SiC (P63mc), cleavage through a sheet of interstitial H in the (0001) plane, 4H polytype, 6.1 H per nm² or 1 per 2 primitive cells of the plane, neutral cell, cut between atomic planes 1.89 Å apart, with Si outermost on one side and C on the other
functional: r2SCAN+rVV10 on r2SCAN geometries
remark: not checked against measurements; may depend on the slab's thickness
change in the rigid work of separation per H atom (from the pure crystal's): -4.33 eV